Simulation summary

monoclinic MgCd<sub>2</sub>Se<sub>2</sub>Te (Cm, No. 8)
functional: HSE06
highest Γ-point phonon frequency of the simulation cell: 301.2 1/cm